DFT results

Calculations on CdVO3 (space group No. 99) with SCAN (remark: doubtful) yield a spin polarization ratio near the Fermi energy of 80.73 %.